Computed values

compound & space group & theory & ΔEg (smallest vertical gap minus band gap, HSE06 with SOC) [eV] & spin–orbit lowering of the HSE06 gap Eg [eV] \\
\hline
Cu2MgGeO4 & P2/c & HSE06 with spin-orbit coupling & 0.18 & 0.01 \\
RbPb2BiSe4 & Pmm2 & HSE06 with spin-orbit coupling & 0.30 & 0.39 \\
TiTaN3 & R3c & HSE06 with spin-orbit coupling & 0.08 & 0.02 \\
cubic boron monophosphide & - & HSE06 with spin-orbit coupling & 2.36 & 0.02 \\
bismuth orthoborate & P6_3 & HSE06 with spin-orbit coupling & 0.43 & 0.59 \\
LiMgAl3P4 & Pmn2_1 & HSE06 with spin-orbit coupling & 0.07 & 0.01 \\
BeSiAs2 & Pmc2_1 & HSE06 with spin-orbit coupling & 0.31 & 0.10 \\
HgAl2SiAs4 & I-4 & HSE06 with spin-orbit coupling & 0.00 & 0.12 \\
Mg2BiI & I-42d & HSE06 with spin-orbit coupling & 0.05 & 0.37 \\
ordered In0.2Al0.8Sb & Imm2 & HSE06 with spin-orbit coupling & 0.21 & 0.20 \\
Y3BiO6 & Ia-3 & HSE06 with spin-orbit coupling & 0.00 & 0.29 \\
BaAg2SiSe4 & I222 & HSE06 with spin-orbit coupling & 0.22 & 0.00 \\
ordered Mg0.25Cd0.75Te & I-42m & HSE06 with spin-orbit coupling & 0.00 & 0.30 \\
Be4Si3C5 & I-4m2 & HSE06 with spin-orbit coupling & 0.30 & 0.00 \\
Be3Al2C3 & Cm & HSE06 with spin-orbit coupling & 0.19 & 0.00 \\
ordered Mg0.25Zn0.75Te & P-43m & HSE06 with spin-orbit coupling & 0.00 & 0.30 \\